Simulation summary

| crystal | symmetry | case | method | result |
|---|---|---|---|---|
| ZnFe4Ta | F-43m, #216 | tantalum-site scandium, 1 in 4 | HSE06 | density of states within about 0.4 eV of the Fermi level 0.497 states/eV per atom; spin polarisation near the Fermi level -26.45 %; net spin moment of the cell 40.28 μB; largest spin moment on one atom 3.040 μB |
| LaZrNi8B2 | P6/mmm | - | r²SCAN+SOC | density of states within about 0.4 eV of the Fermi level 0.576 states/eV per atom |